DFT results

## dissociation step *RuH(PF₂) → *RuH + *PF₂ on the (0001) facet of Ru
RPBE//rev-vdW-DF2 results
remark: this method puts whole depositions too far uphill
ΔE_rxn (species adsorbed separately): 0.15 eV

## an isolated pair of neutral S and La atoms, lowest electronic state found, spin-unrestricted
scalar-relativistic LDA results
remark: unlike r2SCAN's
N_α − N_β at R = 0.3 Å: 1
N_α − N_β at R = 1.1 Å: 1

## NiAl (110), bare, reaction RuCp2 → Ru(C5H5)* + C5H5* (RuCp2 = bis(cyclopentadienyl)ruthenium), 0.92 nm² supercell
RPBE//r2SCAN+rVV10 results
remark: r2SCAN+rVV10 missed its lab check on barriers; a higher saddle may lie on the way; a lower path may exist; other bonds change too; the saddle covers only part of the step
activation barrier relative to the adsorbed state: 2.36 eV
E_TS − E(separated reactants): 2.59 eV

## reaction [CeF(H₂O)₇]³⁺ ⇌ [CeF(OH)(H₂O)₆]²⁺ + H⁺ in aqueous solution
LC-ωPBE-D3(BJ)/SMD//B3LYP-D4 with no outer waters and a literature proton hydration energy results
remark: the same calculation in ωB97M-V/SMD missed its lab check; the method's mean absolute error on like measurements is 4.1 log units
−log K_a at 25 °C: -5.2

## Co grown pseudomorphically on the clean TiN(100) surface, 1-ML overlayer
r2SCAN+rVV10 results
surface work function: 4.62 eV
closest film–substrate contact to N, first film layer: 1.97 Å
atoms-in-molecules (AIM) charge per atom of the first layer: 0.00 e
absolute Hirshfeld spin moment per atom of the top layer: 2.02 Bohr magnetons
top-layer d-band center, ε_d − E_F: -1.33 eV

## cleavage of Ir(CH₂CHCH)(CO)₃* into Ir(CO)₃* and CH₂CHCH* on IrSi(011) terminated by Si (axis convention b < a < c)
harmonic transition-state theory on RPBE//rev-vdW-DF2 results
remark: a lower path, on which other bonds change too, may exist
log10(k_1/s⁻¹), forward step, T = 200 °C: 2.2
log10(k_1/s⁻¹), forward step, T = 300 °C: 3.8
log10(k_1/s⁻¹), forward step, T = 400 °C: 5.0
log10 of the reverse reaction rate per site in s⁻¹ at unit coverages and 300 °C: -6.4

## reaction of Mo(OH)* with H* forming Mo* and H₂O* on Mo(321)
r2SCAN+rVV10//rev-vdW-DF2 results
remark: this method puts whole depositions too far uphill
ΔE_rxn (species adsorbed separately): 1.71 eV

## bare W(110), reaction [C2H3O2]* + Ta(NMe2)5 → NMe2* + [C2H3O2]Ta(NMe2)4* (Ta(NMe2)5 = pentakis(dimethylamido)tantalum) at a full inhibitor layer of acetic acid (bound by AcOH → C2H3O2* + ½ H2; 7.4 per nm²), 1.48 nm² cell
optB88-vdW//r2SCAN+rVV10 results
remark: not checked against measurements; a surface atom is drawn up, over an unknown barrier; from a constrained structure, not a true saddle
E_TS − E(separated reactants): 7.03 eV
activation barrier relative to the adsorbed state: 7.86 eV

## a-InGaZnO₄ (cooling rate 270 K/ps), O atom (bonded to 1 In, 2 Ga and 1 Zn; 3.40 Å from the defect) at interstitial H (charge +1; as a hydroxyl; nearest metals Ga at 2.4 Å, Zn at 2.5 Å, Zn at 2.6 Å, In at 2.9 Å and Zn at 2.9 Å)
LAK on r2SCAN geometries results
remark: such values missed their lab check; a learned potential made the glass; includes a lasting rearrangement of the glass
C_Q (e²qQ/h) of ¹⁷O: -1.84 MHz

## amorphous Ga2O3, O atom (bonded to 3 Ga; 3.67 Å from the defect) at an O vacancy holding one H (charge -1; as H on metal; the missing O was bonded to 3 Ga; nearest metals Ga at 1.6 Å, Ga at 1.6 Å, Ga at 2.1 Å, Ga at 3.3 Å and Ga at 3.4 Å)
r2SCAN results
remark: such values missed their lab check; a learned potential made the glass; metals trap two of the electrons, and in HSE06 such forms are almost never as stable as charge +1
C_Q (e²qQ/h) of ¹⁷O: 5.99 MHz
η (EFG): 0.80

## surface reaction CH₂CHC_ads → CHCHC_ads + H_ads on C54-type TiSi₂(131) terminated by both Si and Ti atoms (axis convention a < b < c)
r2SCAN+rVV10//rev-vdW-DF2 results
remark: not checked against measurements
ΔE_rxn (species adsorbed separately): 0.24 eV

## one Ne atom on free-standing monolayer h-BN with a single B vacancy, at the transition state for passing through
r2SCAN+rVV10 results
max. atomic displacement (sheet): 1.06 Å
energy penalty for distortion of the host sheet: 1.42 eV
total spin magnetic moment: 1 Bohr magnetons
size of the largest atomic moment that opposes the main one (in its PAW sphere): 0.66 μB
size of the largest atomic moment (in its PAW sphere): 0.66 μB

## gas-phase ligand exchange between TiI₄ and TiCl₄ to form TiClI₃ and TiCl₃I
ωB97X-D3(BJ) results
r(Ti–I) of the reacting bond in the first reactant: 2.49 Å
Mayer bond order of the reacting Ti-I bond in the first reactant: 1.33
q_Hirshfeld(Ti) in the first reactant: 0.17 e
R_Ti–Cl (reacting bond in reactant 2): 2.16 Å
MBO of the reacting Ti–Cl bond in reactant 2: 1.20
Hirshfeld charge of the titanium atom in the second reactant: 0.42 e

## gas-phase reaction AsCl2(NiPr2) → AsCl2 + NiPr2
ωB97M(2)//PBE0-D3(BJ) results
remark: not checked against measurements
bond-breaking enthalpy at 298 K: 256.4 kJ mol⁻¹

## Ti on Mo's site in amorphous MoN, mean over sites
r2SCAN results
remark: a learned potential made the glass
net Bader charge of Ti: 1.72 e
QTAIM atomic volume of Ti: 8.5 Å3
local moment on the Ti atom: 0.0 Bohr magnetons
NN distance around Ti: 1.97 Å

## Hf in place of one Al atom in the top plane of the Al/Co-terminated CoAl(110) surface
BEEF-vdW on rescaled rev-vdW-DF2 geometries results
remark: the same calculation in rev-vdW-DF2 missed its lab check on pure metals
energy to replace one aluminum atom with hafnium using the elemental solids as reservoirs: -0.02 eV
segregation energy E_seg with respect to the same type of site at a depth of 4.1 Å (negative if this site is favoured): -0.63 eV